Computed values

Q: What does LDA give for Hf1 Nb2 O8 Ti1 in Pm, #6 (at p = 8 GPa)?
A: The near-Fermi-level density of states (DOS, window half-width ≈ 0.4 eV) is 0.434 states/eV per atom.

Task: estimate the r2SCAN result for K2 S5 Si3 Sr8 in Fmm2, #42 (remark: doubtful: the average over energy may be far from the value at the Fermi level itself, and can even change the other way).
Answer: near-Fermi-level density of states (DOS, window half-width ≈ 0.4 eV) 0.470 states/eV per atom

Q: What does rev-vdW-DF2 give for WMo7N8 in P-6m2?
A: The near-Fermi-level density of states (DOS, window half-width ≈ 0.4 eV) is 0.410 states/eV per atom.

Task: estimate the PBE result for Ta3AlC2 MAX phase (biaxial ε_∥ = -1.2%, (10-10) plane).
Answer: near-Fermi-level density of states (DOS, window half-width ≈ 0.4 eV) 0.203 states/eV per atom, total energy per atom referenced to zero strain 5.650 meV atom⁻¹ and mean in-plane stress (negative in compression) -5.817 GPa

Task: estimate the PBE result for Co1 Ni3 Si8 in Cmmm, #65.
Answer: near-Fermi-level density of states (DOS, window half-width ≈ 0.4 eV) 0.192 states/eV per atom

Task: estimate the PBEsol result for Hf1 Nb1 O8 Si2 in P2, #3 (-3.6% [100] uniaxial strain) (remark: doubtful: the average over energy may be far from the value at the Fermi level itself, and can even change the other way).
Answer: near-Fermi-level density of states (DOS, window half-width ≈ 0.4 eV) 0.304 states/eV per atom

Task: estimate the SCAN result for Al10 Re1 Ta1 in P312, #149.
Answer: near-Fermi-level density of states (DOS, window half-width ≈ 0.4 eV) 0.200 states/eV per atom

Task: estimate the LAK result for ordered Ta0.75Nb0.25Ir2 in P3m1, #156 (lattice fixed to that of Ta3NbCo8).
Answer: near-Fermi-level density of states (DOS, window half-width ≈ 0.4 eV) 0.690 states/eV per atom

Q: What does PBE give for Ge2 Pb1 Si1 in P3m1, #156 (biaxial ε_∥ = -0.8%, (0001) plane)?
A: The near-Fermi-level density of states (DOS, window half-width ≈ 0.4 eV) is 0.190 states/eV per atom, the total energy per atom referenced to zero strain is 1.111 meV atom⁻¹ and the mean in-plane stress (negative in compression) is -0.776 GPa.

Q: What does PBEsol give for NbWSi4 in P21/m (+2.4% biaxial strain in the (001) plane)?
A: The near-Fermi-level density of states (DOS, window half-width ≈ 0.4 eV) is 0.271 states/eV per atom, the total energy per atom referenced to zero strain is 24.60 meV atom⁻¹ and the mean in-plane stress (negative in compression) is 11.41 GPa.

Task: estimate the LDA result for RuTaNbO6 in C2/m (remark: doubtful).
Answer: near-Fermi-level density of states (DOS, window half-width ≈ 0.4 eV) 0.404 states/eV per atom

Q: What does RPBE+U give for Cu5 Eu1 K1 Pd5 in Cmm2, #35 (remark: doubtful)?
A: The near-Fermi-level density of states (DOS, window half-width ≈ 0.4 eV) is 0.419 states/eV per atom and the spin polarisation in the vicinity of the Fermi level is 12.40 %.

Q: What does PBE give for Cr1 O6 Sr2 V1 in P4/mmm, #123 (P4/mmm-type order, 33% pairs of dissimilar atoms)?
A: The near-Fermi-level density of states (DOS, window half-width ≈ 0.4 eV) is 0.368 states/eV per atom, the spin polarisation in the vicinity of the Fermi level is 33.13 %, the max. atomic spin moment m_s is 2.103 Bohr magnetons and the configurational energy (Fm-3m ordering taken as zero) is 15.43 meV atom⁻¹.

Q: What does PBEsol give for C2 Ge4 Si5 Sn1 in Cm, #8 (+2.4% [100] uniaxial strain)?
A: The near-Fermi-level density of states (DOS, window half-width ≈ 0.4 eV) is 0.079 states/eV per atom.

Task: estimate the PBEsol result for Zn4S5F3 in Imm2.
Answer: near-Fermi-level density of states (DOS, window half-width ≈ 0.4 eV) 0.217 states/eV per atom

Task: estimate the PBEsol result for chromium ditelluride in Pa-3, #205 (spin-unpolarized) (remark: doubtful).
Answer: near-Fermi-level density of states (DOS, window half-width ≈ 0.4 eV) 1.747 states/eV per atom

Q: What does PBE give for Al1 Co6 Ir2 Ta3 in Cm, #8 (at p = 6 GPa)?
A: The near-Fermi-level density of states (DOS, window half-width ≈ 0.4 eV) is 1.081 states/eV per atom.

Task: estimate the LAK result for Cl1 P1 Sb2 in P3m1, #156 (at p = 1.5 GPa) (remark: doubtful).
Answer: near-Fermi-level density of states (DOS, window half-width ≈ 0.4 eV) 0.311 states/eV per atom

Task: estimate the PBEsol result for Au2 F1 O3 in R-3m, #166 (remark: doubtful).
Answer: near-Fermi-level density of states (DOS, window half-width ≈ 0.4 eV) 0.903 states/eV per atom

Task: estimate the TPSS result for Hf1 Mo1 Se5 in Pm, #6 (at p = 2.5 GPa).
Answer: near-Fermi-level density of states (DOS, window half-width ≈ 0.4 eV) 0.405 states/eV per atom

Task: estimate the PBEsol result for o-Ni4B3 (biaxial ε_∥ = +0.8%, (010) plane).
Answer: near-Fermi-level density of states (DOS, window half-width ≈ 0.4 eV) 0.334 states/eV per atom, total energy per atom referenced to zero strain 1.015 meV atom⁻¹ and mean in-plane stress (negative in compression) 2.637 GPa

Task: estimate the PBEsol result for fluorite-type niobium dihydride.
Answer: near-Fermi-level density of states (DOS, window half-width ≈ 0.4 eV) 0.337 states/eV per atom and frequency of the highest optical mode at Γ in the computed cell 1390 1/cm

Q: What does WC give for C14 ZrMn2?
A: The near-Fermi-level density of states (DOS, window half-width ≈ 0.4 eV) is 1.286 states/eV per atom and the spin polarisation in the vicinity of the Fermi level is 12.29 %.

Task: estimate the PBEsol result for CoFe2O4 in Fd-3m (+0.5% biaxial strain in the (001) plane).
Answer: near-Fermi-level density of states (DOS, window half-width ≈ 0.4 eV) 0.811 states/eV per atom, spin polarisation in the vicinity of the Fermi level -91.76 %, max. atomic spin moment m_s 2.196 Bohr magnetons, total energy per atom referenced to zero strain 0.263 meV atom⁻¹ and mean in-plane stress (negative in compression) 1.002 GPa

Task: estimate the LDA result for simple cubic elemental tin.
Answer: near-Fermi-level density of states (DOS, window half-width ≈ 0.4 eV) 0.536 states/eV per atom and frequency of the highest optical mode at Γ in the computed cell 119.5 1/cm

Q: What does PBE give for Co3 Ni1 Si8 in I4/mmm, #139 (-0.75% [110] uniaxial strain)?
A: The near-Fermi-level density of states (DOS, window half-width ≈ 0.4 eV) is 0.275 states/eV per atom, the total energy per atom referenced to zero strain is 0.442 meV atom⁻¹ and the uniaxial stress (+ tensile, − compressive) is -1.473 GPa.

Task: estimate the PBE result for Ag1 As3 Cu4 S4 in Pm, #6 (at p = 8 GPa).
Answer: near-Fermi-level density of states (DOS, window half-width ≈ 0.4 eV) 0.257 states/eV per atom

Task: estimate the r2SCAN result for Fe8 Hf2 Mo1 W1 in P3m1, #156.
Answer: near-Fermi-level density of states (DOS, window half-width ≈ 0.4 eV) 0.922 states/eV per atom, spin polarisation in the vicinity of the Fermi level 25.52 % and max. atomic spin moment m_s 2.466 Bohr magnetons

Task: estimate the r2SCAN result for Nb4S3Se5 in P3m1 (+3% biaxial strain in the (0001) plane) (remark: doubtful: the average over energy may be far from the value at the Fermi level itself, and can even change the other way).
Answer: near-Fermi-level density of states (DOS, window half-width ≈ 0.4 eV) 0.717 states/eV per atom

Task: estimate the PBEsol result for Ru2Si in Pnma.
Answer: near-Fermi-level density of states (DOS, window half-width ≈ 0.4 eV) 0.781 states/eV per atom

Task: estimate the LDA result for Hf2ZrTaSe8 in P2/m (-0.5% uniaxial strain along [010]) (remark: doubtful).
Answer: near-Fermi-level density of states (DOS, window half-width ≈ 0.4 eV) 0.279 states/eV per atom

Task: estimate the LDA result for Fe1 Mn1 Ni1 Pt1 in Pmm2, #25 (biaxial ε_∥ = -1%, (001) plane).
Answer: near-Fermi-level density of states (DOS, window half-width ≈ 0.4 eV) 1.078 states/eV per atom and max. atomic spin moment m_s 3.292 Bohr magnetons